[r2SCAN] MgGaGe (R-3m, No. 166): shortest Ga–Ge distance = 2.54 angstrom, shortest Mg–Ge distance = 2.73 angstrom